First-principles data

According to r²SCAN+rVV10, the (11-20) face of Pt₇Ni₂ in P-31m (t_film = 9.4 Å) (remark: doubtful: it includes the strain energy of another functional's geometry) has a surface energy per unit area of 2.4 J/m^2.

At the DFT-r2SCAN level, the (100) face of SrAg₄Ge₂ in Cmmm (t_film = 8.8 Å) shows a surface energy per unit area of 1.0 J/m^2.

According to r²SCAN+D4, the (100) face of SrIn₈ in I4/mmm (t_film = 9.8 Å) (remark: doubtful: it includes the strain energy of another functional's geometry) has a surface energy per unit area of 0.4 J/m^2.

According to DFT-PBEsol, the (110) face of B19 WIr (t_film = 10.5 Å) has a surface energy per unit area of 3.7 J/m^2.

According to DFT-PBEsol, the (110) face of ScHfRuCo in P4mm (t_film = 8.9 Å) has a surface energy per unit area of 2.2 J/m^2.

At the r²SCAN+SOC level, the (11-20) face of Ti₆Ta₂Mo in P-3 (t_film = 7.8 Å) (remark: doubtful: it includes the strain energy of another functional's geometry) shows a surface energy per unit area of 2.2 J/m^2.

According to MEAM (force field), the (11-20) surface of Fe3CoNi3 in R3m (6.2 Å film) has a surface energy per unit area of 2.2 J/m^2.

At the SOGGA level, the (0001) face of Pt₂AuTe₃ in P-3m1 (t_film = 15.3 Å) (remark: doubtful: it includes the strain energy of another functional's geometry) shows a surface energy per unit area of 0.4 J/m^2.

At the DFT-HSE06 level, the (110) face of Y₃RhPd₂InSn₂ in Amm2 (t_film = 5.3 Å) (remark: doubtful: it includes the strain energy of another functional's geometry) shows a surface energy per unit area of 1.4 J/m^2.

At the r²SCAN+D3(BJ)-ATM level, the (010) face of GaAlB₂P₄ in Cm (t_film = 8.7 Å) shows a surface energy per unit area of 1.1 J/m^2.

According to DFT-PBEsol, the (110) face of Pd₈In in I4/mmm (t_film = 17.6 Å) has a surface energy per unit area of 1.9 J/m^2.

According to optPBE-vdW, the (010) surface of YWN3 in Ama2 (14.5 Å film) (remark: doubtful: it includes the strain energy of another functional's geometry) has a surface energy per unit area of 1.2 J/m^2.